H_i near the Al2O3/4H-SiC(0001) interface (4.8 Å into the 4H-SiC from interface 2, the C face, (000-1), of 4H-SiC against Al2O3, bonded to 1 C + 1 Si at charge +1, bonded to 3 Si at charge -1) was studied in HISS (remark: one site in one model; shallow levels aren't counted), where its lowest-formation-energy charge state with the Fermi level at the valence band edge of 4H-SiC equals 1 e and its stable charge q for a Fermi energy at the 4H-SiC conduction-band edge equals -1 e.

Within TASK, an O vacancy near the interface of SiO2 on 4H-SiC(11-20) (4.9 Å into the amorphous SiO2 from interface 1, at a site bonded to 2 Si) (remark: one site in one model; shallow levels aren't counted) is found to have a lowest-formation-energy charge state with the Fermi level at the valence band edge of 4H-SiC of 2 e and a stable charge q for a Fermi energy at the 4H-SiC conduction-band edge of 0.00 e.